Computed values

crystal & symmetry & system & functional & remark & result \\
\hline
Sc,Mo-codoped polar orthorhombic HfO2 (Pca2₁) with 12.5% Sc and 6.25% Mo on the cation sites & - & stress-free, one quasi-random Hf26Sc4Mo2O64 cell & r2SCAN & not checked against measurements & unit-cell parameter a 5.259 Å; b 5.019 Å; c 5.051 Å \\
Ru(0001)/a-Al2O3/Ru(0001) & - & model's 45 Ru atoms bonded to twelve Ru in the electrode in a stack & PBEsol on r2SCAN geometries & atoms' shifts narrowly missed their lab check; one small model of the interface; the stack has a lower, rebuilt form & average initial-state Ru 3d chemical shift from the mean binding energy in the electrode interior 0.08 eV; minimum initial-state contribution to the Ru 3d binding-energy shift, measured from the mean line inside the electrode -0.03 eV; maximum initial-state ΔEB(Ru 3d) relative to the mean EB inside the electrode 0.17 eV \\
amorphous Ga-Zn oxide (Ga:Zn = 1:1) & - & O atom (neighbours Ga at 1.91 Å (which has 4 O), Ga at 1.92 Å (4 O), Ga at 1.98 Å (4 O); 2.19 Å from the defect) at an O vacancy (charge +2; the missing O was bonded to 3 Ga; nearest metals Ga at 1.8 Å, Ga at 1.8 Å, Ga at 2.3 Å, Zn at 3.3 Å and Zn at 3.4 Å), 1 eV broadening, energy scale calibrated to ZnO's measured peak & r2SCAN with a full core hole & not checked against measurements; a learned potential made the glass; includes a lasting rearrangement of the glass & oxygen K-edge photoabsorption cross section at peak 1 of 2 1.35 Mb; O K-edge XAS peak cross-section (peak 2 of 2) 1.09 Mb \\
α-cristobalite SiO2(101) surface with 4.9 single silanol groups/nm² & - & reaction O-Si(SiCl3)Cl(OH)* + H2O → O-Si(SiCl3)(OH)2* + HCl (co-reactant's ligand exchange; following O-H* + Si2Cl6 → O-Si(SiCl3)Cl2* + HCl and then O-Si(SiCl3)Cl2* + H2O → O-Si(SiCl3)Cl(OH)* + HCl; the grafted Si is bonded to one O of the surface; SiCl3 = trichlorosilyl), 1.63 nm² cell & HSE06-D3(BJ)//r2SCAN+rVV10 with a CCSD(T) cluster correction & r2SCAN+rVV10 missed its lab check on barriers; a higher saddle may lie on the way; a lower path may exist & activation energy from the adsorbed state 1.43 eV; ΔETS (vs. separated reactants) 0.68 eV; reverse activation energy relative to the adsorbed products 1.05 eV \\
H-terminated Ge(100)-(2×1) (one H per dimer atom) & - & band of the Ge-N stretch of N bonded to two C and Ge (mixed with the motion of the slab's own bonds; the lower in wavenumber of 2 such; one mode per cell) at the reacting site after the step Ge-H* + Hf(NEtMe)4 → Ge-NEtMe* + HfH(NEtMe)3, 1.3 nm² cell & rev-vdW-DF2 & not checked against measurements; the product may have lower forms & out-of-plane IR intensity per cell 2.4 km/mol \\
Si,Ti-codoped polar orthorhombic ZrO2 (Pca2₁) with 3.12% Si and 3.12% Ti on the cation sites & - & stress-free, one quasi-random Zr30SiTiO64 cell & r2SCAN+rVV10 & not checked against measurements; the polar phase is strongly distorted & bulk modulus K (VRH) 203 GPa; modulus of rigidity (Hill average) 78 GPa \\
bare rutile SnO2(110) & - & ordered monolayer of the carboxylic acid C19H38O2 (R-COOH → RCOO* + H*, R = octadecyl, H* on a surface anion), 3.11 molecules per nm², 2 per cell & rev-vdW-DF2 & this kind of calculation missed its lab check; sensitive to the slab's thickness & adlayer thickness from the outermost atom of the uncoated surface to that of the adsorbates, disregarding hydrogen 13.9 Å \\
surface reaction CH3CH2I_ads → C2H5_ads + I_ads on Mo(110) with 4.5 × 10¹⁴ cm⁻² of preadsorbed N(CH3)2 & - & 1.12 nm² cell & harmonic transition-state theory on r2SCAN+rVV10//rev-vdW-DF2 & the same calculation in rev-vdW-DF2 missed its lab check on clean surfaces' barriers; the program warned about an electronic state; the layer rearranges into a higher form than its reference, and a lower one may exist; the barrier may be too low, as DFT didn't follow the whole path & log10 k_fwd (s⁻¹) at 200 °C 13.0; log10 k_fwd (s⁻¹) at 300 °C 13.1; log10 k_fwd (s⁻¹) at 400 °C 13.1 \\
orthorhombic titanium disilicide (TiSi2) & Cmcm & Sb substituting for Ti, rich limits set by the pure elements or spontaneous vacancies, ignoring other compounds & PBEsol on r2SCAN geometries & not checked against measurements & Sb impurity formation energy in the Ti-rich limit, referenced to bulk Sb 6.34 eV; Sb impurity formation energy in the Si-rich limit, referenced to bulk Sb 4.33 eV \\
Si at the Σ5 (001) twist grain boundary in bcc W & - & one solute atom per 1.00 nm² & PBEsol & the same calculation in r2SCAN missed its lab check & impurity segregation energy from substitutional solution in bulk tungsten, energetically most favourable site (negative if bound) -1.41 eV \\
initial complex of RhH2Cl with BH3 on the gas-phase ligand-exchange pathway to RhH3 + BH2Cl & - & singlet & r2SCAN-D4//ωB97X-D3(BJ) & not checked against measurements & relative enthalpy at 298 K (vs. separated reactants) -196.5 kJ/mol \\
amorphous indium gallium zinc oxide with an atomic ratio of In:Ga:Zn = 4:1:1 & - & metal with a share of the trapped electrons at an O vacancy holding one H (charge -1; with two electrons trapped on metals) & HSE06 on r2SCAN geometries & such values missed their lab check; a learned potential made the glass; most sites may ionize in a larger cell; some sites aren't minima in HSE06; some sites include a lasting rearrangement of the glass; most sites are probably less stable than at charge +1 & ⁷¹Ga QCC magnitude (C_Q), avg. of 9 sites where the metal is Ga 16.5 MHz; magnitude of the weakest ⁷¹Ga NMR quadrupolar coupling C_Q among 9 such Ga sites 9.0 MHz; max abs(C_Q) of ⁷¹Ga for 9 sites with Ga as that atom 28.2 MHz; 1σ scatter in the magnitude of C_Q(⁷¹Ga) over 9 sites occupied by Ga 6.1 MHz \\